formula	symmetry	case	method	remark	result
rock-salt CTi	Fm-3m, cubic	-	vdW-DF-cx	without LO-TO splitting	maximum zone-center phonon frequency (no LO-TO splitting) 538 1/cm
ordered Sn1.5Ge1.5N4	Pm, monoclinic	(001) plane strained biaxially by +1.5%	PBEsol	-	volume per atom 14.5 Å³ per atom